Computed values

Compound & Theory & Electron mean free path–resistivity product λρ_0 [10⁻¹⁶ Ω m²] & Resistivity–mean free path product along the most favorable axis [10⁻¹⁶ Ω m²] & Resistivity times electron mean free path along the axis where the product is largest [10⁻¹⁶ Ω m²] & Signed spin polarisation of the current (majority +, minority −) [%] \\
\hline
D88 Zr$_5$Si$_3$ & r²SCAN & 26.4 & 19.2 & 32.5 & 0.0 \\